Relaxed structures from a DFT study of these cases:
- C on Ga's site with added H near the interface of Al2O3 on GaN(0001)
- C on Ga's site near the interface of Al2O3 on GaN(0001)

They can include metastable forms and reference structures, such as a clean host or a free molecule. Learned potentials proposed many of the starting structures, and made any amorphous part.

A periodic cell (Al52CGa74H4N75O79, charge +5), relaxed in r2SCAN:
285
Lattice="11.4785 0 0 -0.4415 11.47 0 -0.3313 -0.3754 23.6772" pbc="T T T"
N 7.874 5.489 0.041
N 0.817 10.085 0.046
N 8.757 2.45 0.098
N 2.543 4.006 0.082
N 10.968 4.785 0.136
N 6.558 0.167 0.24
N 0.354 1.693 0.185
N 4.77 6.258 0.173
N 6.981 8.547 0.161
N 3.931 9.358 0.216
N 1.703 7.058 0.256
N 10.058 7.829 0.284
N 9.175 10.897 0.26
Ga 5.185 1.482 0.664
Ga 2.177 2.197 0.679
Ga 7.371 3.732 0.658
Ga 4.33 4.466 0.742
Ga 2.57 10.627 0.726
Ga 8.317 0.731 0.834
Ga 10.484 3.009 0.755
Ga 1.239 5.241 0.792
Ga 9.584 6.003 0.789
Ga 6.573 6.746 0.769
Ga 3.502 7.564 0.81
Ga 0.354 8.349 0.808
Ga 5.697 9.826 0.83
Ga 10.979 11.344 0.763
Ga 8.702 9.091 0.857
N 5.203 1.455 2.671
N 2.124 2.221 2.667
N 10.504 2.985 2.721
N 7.404 3.734 2.677
N 4.319 4.503 2.719
N 1.232 5.269 2.745
N 6.538 6.8 2.746
N 2.56 10.64 2.715
N 10.955 11.397 2.734
N 8.295 0.701 2.78
N 9.612 6.02 2.754
N 3.447 7.572 2.763
N 0.356 8.331 2.766
N 8.727 9.106 2.803
N 5.661 9.867 2.784
Ga 3.448 0.968 3.3
Ga 0.365 1.729 3.31
Ga 5.65 3.23 3.32
Ga 2.561 3.995 3.339
Ga 7.84 5.504 3.345
Ga 4.774 6.284 3.347
Ga 1.686 7.043 3.349
Ga 10.046 7.806 3.34
Ga 3.885 9.362 3.337
Ga 0.801 10.124 3.303
Ga 6.519 0.2 3.362
Ga 8.73 2.493 3.355
Ga 10.943 4.76 3.364
Ga 6.965 8.579 3.399
Ga 9.177 10.894 3.359
N 6.523 0.201 5.341
N 3.424 0.98 5.304
N 0.36 1.734 5.312
N 8.739 2.478 5.336
N 5.636 3.246 5.302
N 2.541 4.019 5.319
N 10.935 4.765 5.344
N 7.837 5.533 5.32
N 4.751 6.328 5.326
N 1.66 7.055 5.332
N 10.042 7.817 5.331
N 3.853 9.38 5.345
N 0.782 10.13 5.294
N 6.965 8.62 5.373
N 9.194 10.893 5.363
Ga -0.078 -0.042 5.797
Ga 0.332 8.336 5.791
Ga 2.539 10.675 5.787
Ga 5.195 1.476 5.937
Ga 7.401 3.75 5.933
Ga 4.317 4.532 5.909
Ga 9.596 6.029 5.935
Ga 6.526 6.819 5.938
Ga 3.416 7.585 5.935
Ga 8.295 0.697 5.962
Ga 2.112 2.254 5.955
Ga 10.496 2.985 5.959
Ga 1.213 5.276 5.957
Ga 8.744 9.104 5.962
Ga 5.625 9.896 5.955
N 8.352 0.639 7.944
N 5.151 1.458 7.906
N 2.104 2.294 7.938
N 10.514 2.946 7.942
N 7.4 3.736 7.899
N 4.308 4.57 7.868
N 9.581 6.015 7.912
N 6.529 6.861 7.904
N 3.344 7.632 7.919
N 0.336 8.325 7.852
N 5.53 9.918 7.931
N 0.236 -0.093 7.972
N 1.179 5.287 7.958
N 8.796 9.109 7.952
N 2.211 10.782 7.952
C 0.882 10.594 8.11
Ga 8.725 2.459 8.543
Ga 5.614 3.269 8.496
Ga 2.581 4.052 8.544
Ga 4.759 6.349 8.486
Ga 6.93 8.665 8.521
Ga 6.508 0.224 8.561
Ga 3.404 1.071 8.624
Ga 10.877 4.751 8.586
Ga 7.793 5.521 8.55
N 0.589 9.322 8.587
Ga 3.768 9.389 8.586
Ga 9.246 10.86 8.641
Ga 0.396 1.794 8.662
Ga 1.725 6.952 8.678
Ga 9.868 7.703 8.7
N 5.585 3.295 10.421
N 4.74 6.392 10.409
N 6.46 0.288 10.505
N 8.706 2.486 10.479
N 2.571 4.062 10.502
N 7.789 5.569 10.512
N 6.981 8.737 10.454
N 3.755 9.462 10.523
N 3.337 0.966 10.57
N 0.328 1.707 10.634
N 10.843 4.788 10.555
N 1.64 7.122 10.612
N 10.055 7.794 10.6
N 9.273 10.932 10.586
Ga 7.348 3.755 11.048
Ga 1.179 5.267 11.043
Ga 6.49 6.912 11.044
Ga 4.356 4.615 11.076
Ga 3.464 7.641 11.137
Ga 5.608 9.973 11.078
Ga 8.243 0.72 11.169
Ga 5.13 1.568 11.177
Ga 2.1 2.316 11.222
Ga 10.422 2.99 11.154
Ga 8.758 9.163 11.168
Ga 9.494 6.018 11.325
Ga 0.278 8.257 11.413
O 0.71 10.132 11.376
Ga 2.535 10.709 11.353
Ga -0.168 0.041 11.533
H 8.315 0.571 12.694
O 1.019 5.111 12.847
O 6.581 7.411 12.796
O 4.776 1.916 12.948
O 7.253 3.383 12.857
O 4.713 4.778 12.919
O 3.876 7.556 12.916
O 5.373 10.019 12.905
O 1.771 2.562 13.025
O 9.141 8.958 12.986
O 10.32 3.008 13.072
O 9.01 6.129 13.165
O 0.2 7.886 13.306
O 2.603 10.933 13.261
O -0.053 0.099 13.541
Al 8.115 7.65 13.658
Al 5.55 3.309 13.758
Al 0.394 3.688 13.796
Al 5.331 8.356 13.85
Al 8.63 2.898 13.889
Al 4.012 6.083 13.923
Al 4.258 10.857 14.006
Al 0.818 6.382 14.052
Al 1.147 11.152 14.313
Al 10.479 8.962 14.363
Al 2.735 2.503 14.516
O 8.57 1.277 14.703
O -0.359 5.211 14.824
O 2.438 6.185 14.765
Al 10.136 0.424 14.929
O 6.995 8.541 14.854
O 4.094 3.56 15.019
Al 9.288 5.692 14.979
O 5.107 6.832 15.043
O 4.344 9.423 15.032
O 5.222 0.613 15.151
O 6.638 2.93 15.198
O 8.964 3.96 15.193
O 9.643 7.56 15.187
O 0.594 9.73 15.238
O 1.301 3.289 15.328
O 9.403 10.198 15.251
O 2.196 0.971 15.39
Al 6.935 1.141 15.572
O 7.524 5.868 15.69
Al 7.924 9.581 15.978
Al 6.504 7.25 16.164
O 10.813 1.354 16.283
Al 7.467 4.125 16.334
O 7.005 10.974 16.395
Al 2.434 6.499 16.519
Al 0.994 2.01 16.64
Al -0.148 5.012 16.631
Al 4.094 9.149 16.727
Al 4.66 0.885 16.832
Al 4.348 3.963 16.752
O 0.74 6.472 16.802
O 2.566 8.25 16.767
Al 0.974 9.132 16.92
O 9.725 5.752 17.015
O 7.953 8.223 17.114
Al 9.605 7.544 17.179
O 6.281 1.466 17.289
O 3.808 2.359 17.336
O 5.945 4.457 17.388
O 3.24 5.214 17.404
O 5.317 7.994 17.358
O 10.777 8.878 17.42
O 0.003 3.461 17.47
O 4.026 10.745 17.535
Al 9.871 2.321 17.689
O 8.611 3.605 17.711
Al 7.285 0.265 18.008
O 1.59 1.419 18.236
O 8.84 0.939 18.253
O 1.595 9.849 18.468
Al 9.09 5.098 18.685
O 9.762 7.272 19.032
Al 3.303 2.318 19.085
Al 5.095 7.646 19.09
Al 10.31 9.26 19.145
Al 5.903 4.607 19.231
O 6.008 10.802 19.249
Al 1.582 -0.053 19.257
O 2.134 3.7 19.347
O -0.574 10.977 19.298
O 10.598 2.134 19.366
Al 0.323 3.422 19.417
O 10.758 4.931 19.413
Al 2.936 5.325 19.391
O 4.663 5.981 19.422
O 1.696 6.65 19.411
O 3.785 8.807 19.418
O 8.72 10.082 19.357
Al 4.187 10.635 19.452
Al 9.919 0.466 19.599
O 3.479 0.573 19.633
O 4.817 3.25 19.686
O 7.58 5.115 19.668
Al 1.982 8.442 19.671
Al -0.17 6.652 19.82
O 6.527 8.061 19.941
Al 7.163 9.642 19.879
O 0.174 8.499 20.108
O 1.629 -0.304 21.148
O 9.307 0.627 21.317
O 6.756 2.082 21.314
O 0.531 3.571 21.318
O 3.046 5.137 21.31
O 4.045 10.6 21.365
O 3.393 2.279 21.52
O 5.83 4.766 21.508
O 2.088 8.633 21.492
Al 5.263 2.929 21.555
O 8.994 3.842 21.573
Al 7.63 5.11 21.644
O 10.807 6.291 21.552
O 7.268 9.731 21.644
Al 3.206 0.441 21.687
O 8.041 6.891 21.719
O 4.856 7.625 21.748
O 10.053 9.253 21.736
Al 0.507 9.567 21.765
Al 8.368 2.122 21.88
Al 2.237 3.64 21.871
Al 10.627 4.504 21.936
Al 6.656 8.045 21.896
Al 4.495 5.882 21.983
Al 3.704 8.983 22.042
Al 9.648 7.511 22.124
Al 8.789 10.481 22.105
H 0.005 1.309 22.84
H 6.259 -0.248 22.895
H 1.377 6.707 22.912
N 5.275 2.86 23.64
N 3.118 0.513 23.656

A periodic cell (Al52CGa74H4N75O79, charge +5), relaxed in r2SCAN:
285
Lattice="11.4785 0 0 -0.4415 11.47 0 -0.3313 -0.3754 23.6772" pbc="T T T"
N 7.877 5.488 0.042
N 0.816 10.084 0.046
N 8.761 2.453 0.1
N 2.539 4.005 0.091
N 10.971 4.784 0.146
N 6.559 0.17 0.233
N 0.354 1.693 0.192
N 4.768 6.256 0.173
N 6.982 8.544 0.157
N 3.932 9.357 0.216
N 1.702 7.057 0.262
N 10.061 7.826 0.283
N 9.175 10.897 0.258
Ga 5.185 1.484 0.662
Ga 2.175 2.196 0.689
Ga 7.373 3.733 0.66
Ga 4.328 4.466 0.747
Ga 2.57 10.627 0.725
Ga 8.318 0.732 0.829
Ga 10.487 3.009 0.765
Ga 1.24 5.243 0.806
Ga 9.586 6.003 0.795
Ga 6.572 6.743 0.766
Ga 3.501 7.563 0.81
Ga 0.354 8.349 0.811
Ga 5.7 9.828 0.82
Ga 10.979 11.342 0.764
Ga 8.703 9.088 0.852
N 5.204 1.46 2.668
N 2.119 2.221 2.68
N 10.509 2.986 2.733
N 7.407 3.739 2.679
N 4.313 4.502 2.726
N 6.535 6.796 2.742
N 2.562 10.642 2.713
N 10.952 11.395 2.735
N 8.296 0.707 2.773
N 1.233 5.277 2.763
N 9.616 6.023 2.761
N 3.445 7.571 2.764
N 0.356 8.334 2.773
N 8.726 9.102 2.796
N 5.668 9.871 2.769
Ga 3.452 0.969 3.3
Ga 0.362 1.72 3.324
Ga 5.653 3.235 3.319
Ga 7.843 5.508 3.35
Ga 4.771 6.283 3.349
Ga 10.046 7.811 3.346
Ga 3.894 9.364 3.325
Ga 0.804 10.129 3.304
Ga 6.521 0.203 3.351
Ga 8.733 2.497 3.358
Ga 2.556 3.995 3.354
Ga 10.944 4.763 3.38
Ga 1.686 7.053 3.365
Ga 6.963 8.575 3.387
Ga 9.168 10.892 3.351
N 6.525 0.209 5.329
N 3.436 0.981 5.299
N 0.353 1.707 5.339
N 8.744 2.487 5.339
N 5.643 3.258 5.302
N 2.525 4.016 5.343
N 7.844 5.544 5.323
N 4.743 6.324 5.328
N 10.04 7.832 5.345
N 3.878 9.382 5.316
N 0.786 10.134 5.297
N 9.167 10.889 5.344
N 10.939 4.769 5.361
N 1.658 7.085 5.367
N 6.957 8.608 5.354
Ga 11.37 -0.075 5.806
Ga 0.318 8.357 5.798
Ga 2.556 10.665 5.783
Ga 5.204 1.486 5.922
Ga 7.41 3.764 5.936
Ga 4.31 4.529 5.911
Ga 6.519 6.815 5.941
Ga 3.433 7.606 5.937
Ga 5.643 9.9 5.934
Ga 8.289 0.709 5.955
Ga 2.111 2.233 5.956
Ga 10.505 2.982 5.971
Ga 1.211 5.298 5.983
Ga 9.601 6.04 5.956
Ga 8.718 9.107 5.966
N 2.557 10.711 7.841
N 8.325 0.682 7.938
N 5.208 1.503 7.894
N 7.429 3.773 7.901
N 4.286 4.554 7.87
N 9.613 6.071 7.927
N 6.505 6.844 7.906
N 3.382 7.679 7.921
N 8.705 9.106 7.942
N 5.632 9.937 7.913
N 2.099 2.214 7.952
N 10.553 2.925 7.955
N 1.183 5.399 7.98
N 0.21 8.678 8.002
N -0.479 11.077 7.976
C 0.338 10.014 8.137
Ga 8.74 2.482 8.545
Ga 5.647 3.311 8.501
Ga 2.538 4.075 8.538
Ga 4.736 6.33 8.49
Ga 6.945 8.627 8.533
Ga 6.526 0.251 8.573
Ga 10.893 4.776 8.585
Ga 7.827 5.562 8.554
Ga 1.659 7.191 8.631
Ga 9.951 7.823 8.644
Ga 4.008 9.33 8.649
N 1.592 10.408 8.601
Ga 9.112 10.846 8.647
Ga 3.523 1.157 8.679
Ga 0.385 1.671 8.665
N 5.585 3.296 10.426
N 4.725 6.384 10.414
N 6.451 0.292 10.522
N 8.705 2.493 10.479
N 2.553 4.056 10.491
N 7.784 5.574 10.515
N 6.966 8.722 10.47
N 3.795 9.452 10.546
N 3.351 0.969 10.58
N 0.317 1.666 10.627
N 10.843 4.788 10.552
N 1.627 7.162 10.6
N 10.049 7.804 10.587
N 9.223 10.924 10.6
Ga 1.178 5.295 11.016
Ga 10.427 2.989 11.143
Ga 7.35 3.764 11.052
Ga 4.341 4.608 11.076
Ga 6.475 6.901 11.057
Ga 5.631 9.975 11.122
Ga 8.235 0.734 11.186
Ga 5.133 1.576 11.212
Ga 2.083 2.309 11.209
Ga 3.453 7.633 11.15
Ga 8.745 9.145 11.174
Ga 9.493 6.03 11.305
Ga 2.507 10.688 11.3
Ga 0.251 8.238 11.445
O 0.679 10.106 11.356
Ga 11.28 0.013 11.533
H 8.287 0.619 12.712
O 1.023 5.122 12.831
O 6.571 7.397 12.81
O 7.248 3.378 12.859
O 4.711 4.786 12.914
O 3.866 7.549 12.929
O 5.389 10.015 12.939
O 4.73 1.955 12.967
O 1.764 2.562 13.008
O 9.133 8.951 12.995
O 10.326 3.003 13.062
O 9.012 6.128 13.159
O 2.594 10.911 13.228
O 0.193 7.881 13.328
O -0.062 0.083 13.535
Al 8.109 7.639 13.664
Al 5.55 3.328 13.767
Al 0.403 3.687 13.784
Al 8.637 2.889 13.881
Al 4.003 6.073 13.934
Al 5.325 8.342 13.866
Al 4.235 10.833 14.013
Al 0.816 6.374 14.054
Al 1.148 11.143 14.297
Al 10.471 8.956 14.375
Al 2.758 2.497 14.485
O 8.573 1.274 14.712
O -0.357 5.202 14.823
O 2.43 6.179 14.776
Al 10.136 0.413 14.931
O 6.988 8.53 14.864
O 4.092 3.584 15.018
Al 9.286 5.686 14.971
O 4.321 9.405 15.041
O 5.216 0.601 15.14
O 5.101 6.819 15.054
O 6.631 2.924 15.2
O 8.962 3.954 15.186
O 9.639 7.55 15.194
O 0.592 9.734 15.24
O 1.315 3.277 15.31
O 9.397 10.19 15.259
O 2.216 0.963 15.365
Al 6.93 1.133 15.566
O 7.521 5.859 15.683
Al 7.918 9.571 15.984
Al 6.502 7.238 16.172
O 10.825 1.344 16.276
Al 7.468 4.117 16.33
O 6.998 10.966 16.394
Al 2.423 6.493 16.531
Al 1.006 2.008 16.624
Al -0.158 5.006 16.633
Al 4.085 9.14 16.739
Al 4.654 0.88 16.822
Al 4.347 3.966 16.752
O 0.729 6.461 16.815
O 2.556 8.242 16.78
Al 0.971 9.139 16.923
O 9.715 5.743 17.021
O 7.95 8.213 17.121
Al 9.605 7.536 17.184
O 6.276 1.458 17.283
O 3.809 2.358 17.327
O 5.947 4.457 17.389
O 3.238 5.211 17.413
O 5.314 7.987 17.363
O 10.775 8.876 17.417
O 0.007 3.452 17.46
O 4.022 10.742 17.535
Al 9.88 2.308 17.679
O 8.612 3.588 17.704
Al 7.283 0.263 18.003
O 8.843 0.93 18.245
O 1.597 1.411 18.222
O 1.596 9.85 18.47
Al 9.088 5.074 18.682
O 9.768 7.281 19.037
Al 3.301 2.315 19.073
Al 5.094 7.642 19.095
Al 10.309 9.253 19.146
Al 5.902 4.603 19.232
O 6.007 10.801 19.248
Al 1.581 -0.054 19.255
O 2.132 3.693 19.347
O -0.573 10.973 19.297
O 10.601 2.128 19.36
Al 0.322 3.419 19.416
O 10.758 4.928 19.406
Al 2.935 5.319 19.394
O 4.663 5.978 19.428
O 1.697 6.646 19.415
O 3.785 8.807 19.418
O 8.72 10.08 19.361
Al 4.186 10.637 19.452
Al 9.918 0.461 19.596
O 3.478 0.576 19.636
O 4.814 3.246 19.685
O 7.581 5.104 19.667
Al 1.982 8.44 19.672
Al -0.169 6.648 19.818
O 6.529 8.058 19.942
Al 7.162 9.64 19.878
O 0.177 8.498 20.11
O 1.628 -0.303 21.149
O 9.307 0.626 21.316
O 6.757 2.085 21.318
O 0.53 3.568 21.32
O 3.046 5.131 21.313
O 4.044 10.601 21.365
O 3.396 2.28 21.532
O 5.831 4.764 21.509
O 2.089 8.632 21.492
Al 5.261 2.928 21.557
O 8.999 3.841 21.575
Al 7.632 5.106 21.645
O 10.809 6.286 21.551
O 7.267 9.729 21.643
Al 3.204 0.442 21.688
O 8.043 6.888 21.716
O 4.855 7.623 21.746
O 10.053 9.249 21.736
Al 0.507 9.565 21.764
Al 8.37 2.122 21.882
Al 2.236 3.637 21.878
Al 10.631 4.502 21.945
Al 6.657 8.042 21.893
Al 4.495 5.88 21.982
Al 3.704 8.982 22.041
Al 9.651 7.507 22.122
Al 8.789 10.479 22.102
H 0.005 1.312 22.846
H 6.259 -0.241 22.888
H 1.372 6.702 22.918
N 5.276 2.862 23.644
N 3.116 0.514 23.66

A periodic cell (Al52CGa74H4N75O79, charge +5), relaxed in HSE06:
285
Lattice="11.4785 0 0 -0.4415 11.47 0 -0.3313 -0.3754 23.6772" pbc="T T T"
N 7.874 5.49 0.045
N 0.817 10.086 0.048
N 8.758 2.451 0.105
N 2.543 4.006 0.078
N 10.969 4.785 0.138
N 6.558 0.168 0.245
N 0.354 1.695 0.191
N 4.769 6.26 0.173
N 6.981 8.548 0.163
N 3.932 9.359 0.214
N 1.703 7.06 0.262
N 10.059 7.829 0.285
N 9.175 10.898 0.259
Ga 5.186 1.483 0.665
Ga 2.177 2.199 0.679
Ga 7.371 3.733 0.659
Ga 4.328 4.469 0.741
Ga 2.571 10.629 0.723
Ga 8.318 0.73 0.835
Ga 10.485 3.011 0.759
Ga 1.24 5.242 0.792
Ga 9.585 6.004 0.789
Ga 6.573 6.747 0.769
Ga 3.502 7.567 0.81
Ga 0.354 8.35 0.809
Ga 5.696 9.827 0.832
Ga 10.979 11.346 0.764
Ga 8.702 9.092 0.855
N 5.203 1.458 2.672
N 2.125 2.223 2.667
N 10.504 2.988 2.724
N 7.404 3.737 2.679
N 4.318 4.505 2.718
N 1.232 5.269 2.744
N 6.539 6.802 2.746
N 2.562 10.643 2.713
N 10.954 11.4 2.735
N 8.296 0.702 2.781
N 9.613 6.022 2.754
N 3.449 7.574 2.762
N 0.356 8.333 2.77
N 8.727 9.108 2.801
N 5.66 9.869 2.785
Ga 3.449 0.971 3.299
Ga 0.366 1.733 3.309
Ga 5.649 3.233 3.319
Ga 2.562 3.996 3.339
Ga 7.841 5.506 3.345
Ga 4.774 6.286 3.347
Ga 1.689 7.042 3.347
Ga 10.044 7.808 3.338
Ga 3.884 9.364 3.337
Ga 0.803 10.129 3.296
Ga 6.519 0.201 3.362
Ga 8.731 2.495 3.355
Ga 10.944 4.764 3.365
Ga 6.965 8.58 3.398
Ga 9.176 10.896 3.357
N 6.523 0.203 5.342
N 3.425 0.983 5.302
N 0.36 1.737 5.312
N 8.739 2.48 5.337
N 5.636 3.249 5.302
N 2.541 4.021 5.319
N 10.936 4.77 5.346
N 7.839 5.537 5.321
N 4.751 6.329 5.327
N 1.663 7.056 5.329
N 10.045 7.822 5.331
N 3.851 9.382 5.346
N 0.783 10.136 5.287
N 6.965 8.622 5.374
N 9.195 10.895 5.363
Ga -0.078 -0.038 5.786
Ga 0.337 8.341 5.768
Ga 2.538 10.679 5.782
Ga 5.194 1.478 5.935
Ga 7.401 3.753 5.931
Ga 4.316 4.533 5.909
Ga 9.598 6.034 5.935
Ga 6.526 6.82 5.938
Ga 3.417 7.586 5.935
Ga 8.295 0.7 5.96
Ga 2.112 2.256 5.954
Ga 10.497 2.989 5.958
Ga 1.214 5.278 5.958
Ga 8.744 9.106 5.96
Ga 5.623 9.898 5.953
N 0.386 8.338 7.834
N 8.352 0.641 7.943
N 5.148 1.459 7.905
N 2.103 2.295 7.937
N 10.515 2.95 7.942
N 7.399 3.738 7.896
N 4.307 4.57 7.868
N 9.583 6.021 7.915
N 6.529 6.863 7.905
N 3.344 7.63 7.922
N 5.526 9.919 7.929
N 0.231 -0.096 7.984
N 1.181 5.285 7.959
N 8.792 9.113 7.952
N 2.201 10.787 7.951
C 0.877 10.602 8.107
Ga 8.725 2.463 8.537
Ga 5.613 3.27 8.492
Ga 2.579 4.051 8.544
Ga 7.791 5.52 8.547
Ga 4.759 6.348 8.485
Ga 6.923 8.669 8.518
Ga 6.506 0.226 8.556
Ga 3.4 1.072 8.621
Ga 10.879 4.754 8.586
N 0.614 9.311 8.573
Ga 3.764 9.389 8.584
Ga 9.244 10.864 8.64
Ga 0.397 1.795 8.658
Ga 1.728 6.944 8.682
Ga 9.831 7.702 8.715
N 5.584 3.296 10.417
N 4.741 6.39 10.41
N 6.461 0.285 10.498
N 8.705 2.493 10.47
N 2.568 4.064 10.504
N 7.788 5.571 10.51
N 6.98 8.739 10.452
N 3.752 9.463 10.521
N 3.334 0.967 10.569
N 0.326 1.708 10.633
N 10.842 4.792 10.556
N 1.639 7.12 10.615
N 10.054 7.797 10.603
N 9.273 10.933 10.585
Ga 7.345 3.755 11.046
Ga 6.49 6.916 11.042
Ga 4.355 4.613 11.077
Ga 1.177 5.267 11.05
Ga 3.465 7.641 11.134
Ga 5.605 9.973 11.076
Ga 8.244 0.727 11.156
Ga 5.132 1.567 11.168
Ga 2.098 2.318 11.224
Ga 10.42 2.993 11.151
Ga 8.755 9.167 11.17
Ga 9.491 6.018 11.325
Ga 0.279 8.254 11.421
O 0.71 10.13 11.377
Ga 2.534 10.711 11.356
Ga -0.168 0.041 11.531
H 8.324 0.598 12.688
O 6.585 7.421 12.792
O 4.799 1.895 12.941
O 7.25 3.383 12.853
O 4.703 4.765 12.925
O 1.006 5.114 12.854
O 3.884 7.552 12.91
O 5.364 10.018 12.902
O 1.77 2.571 13.029
O 9.144 8.955 12.985
O 10.314 3.01 13.068
O 9.005 6.136 13.164
O 0.2 7.879 13.313
O 2.599 10.934 13.266
O -0.053 0.1 13.539
Al 8.115 7.654 13.657
Al 5.545 3.291 13.756
Al 0.383 3.69 13.795
Al 5.331 8.358 13.847
Al 8.621 2.896 13.887
Al 4.021 6.087 13.918
Al 4.256 10.858 14.007
Al 0.815 6.377 14.068
Al 1.141 11.152 14.315
Al 10.48 8.955 14.366
Al 2.712 2.508 14.53
O 8.573 1.276 14.699
O -0.371 5.206 14.823
O 2.447 6.182 14.759
Al 10.137 0.423 14.927
O 6.999 8.544 14.852
O 4.09 3.535 15.026
Al 9.278 5.696 14.977
O 5.114 6.839 15.036
O 4.345 9.423 15.031
O 5.228 0.604 15.157
O 6.64 2.923 15.193
O 8.952 3.966 15.185
O 9.639 7.558 15.19
O 0.594 9.728 15.237
O 9.409 10.197 15.244
O 1.28 3.289 15.333
O 2.177 0.975 15.391
Al 6.941 1.136 15.572
O 7.522 5.869 15.702
Al 7.935 9.578 15.971
Al 6.508 7.257 16.16
O 10.805 1.352 16.287
Al 7.465 4.122 16.329
O 7.024 10.975 16.393
Al 2.438 6.491 16.514
Al 0.983 2.005 16.645
Al -0.156 5.007 16.627
Al 4.095 9.143 16.725
Al 4.673 0.879 16.838
Al 4.349 3.948 16.758
O 0.741 6.463 16.77
O 2.566 8.242 16.765
Al 0.975 9.124 16.918
O 9.723 5.75 17.027
O 7.955 8.227 17.111
Al 9.604 7.542 17.185
O 6.293 1.455 17.287
O 3.817 2.346 17.348
O 5.945 4.443 17.39
O 3.241 5.206 17.401
O 5.318 7.99 17.358
O 10.781 8.875 17.417
O -0.002 3.46 17.474
O 4.031 10.738 17.536
Al 9.873 2.311 17.694
O 8.614 3.594 17.701
Al 7.293 0.255 18.005
O 1.587 1.417 18.239
O 8.843 0.935 18.265
O 1.594 9.843 18.465
Al 9.088 5.069 18.682
O 9.773 7.294 19.035
Al 3.306 2.316 19.095
Al 5.096 7.646 19.09
Al 10.315 9.254 19.146
Al 5.903 4.604 19.232
O 6.011 10.796 19.245
Al 1.584 -0.059 19.255
O -0.572 10.973 19.302
O 10.6 2.131 19.368
Al 0.322 3.422 19.418
O 2.134 3.698 19.352
O 10.752 4.932 19.414
Al 2.937 5.323 19.391
O 4.665 5.981 19.417
O 1.692 6.648 19.405
O 3.783 8.805 19.417
O 8.725 10.081 19.372
Al 4.187 10.63 19.45
Al 9.921 0.462 19.606
O 3.477 0.567 19.631
O 4.817 3.253 19.693
O 7.583 5.103 19.665
Al 1.981 8.441 19.672
Al -0.175 6.654 19.822
O 6.522 8.066 19.946
Al 7.166 9.641 19.885
O 0.179 8.5 20.116
O 1.633 -0.309 21.146
O 9.305 0.627 21.322
O 6.759 2.097 21.325
O 0.531 3.579 21.316
O 3.052 5.136 21.307
O 4.043 10.599 21.36
O 3.392 2.276 21.515
O 5.832 4.771 21.509
O 2.09 8.631 21.491
Al 5.264 2.935 21.561
O 8.995 3.843 21.58
O 10.801 6.291 21.551
O 7.271 9.727 21.647
Al 3.205 0.437 21.684
Al 7.631 5.107 21.65
O 8.039 6.889 21.72
O 4.856 7.625 21.749
O 10.057 9.25 21.742
Al 0.51 9.565 21.765
Al 8.367 2.124 21.889
Al 2.239 3.641 21.865
Al 10.627 4.507 21.938
Al 6.656 8.044 21.899
Al 4.497 5.883 21.984
Al 3.704 8.983 22.039
Al 9.645 7.511 22.125
Al 8.792 10.478 22.103
H 0.002 1.312 22.848
H 6.259 -0.25 22.903
H 1.376 6.711 22.92
N 5.273 2.862 23.644
N 3.119 0.515 23.656
